Simulation summary

Electrons in Rb2NaHoF6 (I4/m) was studied in HSE, where its highest power factor over relaxation time (300 K) equals 3.0 ×10¹⁰ W/(m K² s), its highest power factor over relaxation time (600 K) equals 8.3 ×10¹⁰ W/(m K² s) and its highest power factor over relaxation time (900 K) equals 15 ×10¹⁰ W/(m K² s). Free holes in Hf7ZrO16 (P-1) was studied in r2SCAN + SOC, where its highest power factor over relaxation time (300 K) equals 13 ×10¹⁰ W/(m K² s), its highest power factor over relaxation time (600 K) equals 22 ×10¹⁰ W/(m K² s) and its highest power factor over relaxation time (900 K) equals 27 ×10¹⁰ W/(m K² s). Free holes in Ba2SnTe3 (C2/c) was studied in r2SCAN + SOC, where its highest power factor over relaxation time (300 K) equals 18 ×10¹⁰ W/(m K² s), its highest power factor over relaxation time (600 K) equals 21 ×10¹⁰ W/(m K² s) and its highest power factor over relaxation time (900 K) equals 19 ×10¹⁰ W/(m K² s). Free holes in Ag3TaTe4 (P-43m) was studied in HSE06 + SOC, where its highest power factor over relaxation time (300 K) equals 6.8 ×10¹⁰ W/(m K² s), its highest power factor over relaxation time (600 K) equals 21 ×10¹⁰ W/(m K² s) and its highest power factor over relaxation time (900 K) equals 35 ×10¹⁰ W/(m K² s).